| formula | symmetry | theory | result |
|---|---|---|---|
| ScMoB₃ | Cmcm, No. 63 | r²SCAN | ε″ (interband, 0.5 eV) 52; ε″ (interband, 0.75 eV) 39; ε″ (interband, 1 eV) 35; ε″ (interband, 1.25 eV) 31; ε″ (interband, 1.5 eV) 29; ε″ (interband, 2 eV) 21 |
| Hf3Ni4As4 | Pm | r²SCAN | closest Ni–As contact distance 2.35 Å; closest Hf–As contact distance 2.58 Å |